DFT results

formula & case & theory & remark & result \\
\hline
antimonselite (diantimony triselenide) & Ti_i & HSE & a lower state may be missing; less sure for a partly filled d or f shell; this method missed its lab check & (3+/4+) charge transition level above the VBM 0.59 eV; (3+/4+) charge transition level below the CBM 0.85 eV; (2+/3+) charge transition level above the VBM 1.05 eV; (2+/3+) charge transition level below the CBM 0.39 eV \\
gas-phase dissociative ionization e⁻ + Sc(SMe)3 → Sc(SMe)2⁺ + SMe + 2 e⁻ & - & r2SCAN-D4//ωB97X-D3(BJ) & not checked against measurements & thermodynamic threshold (T = 0 K) 9.67 eV \\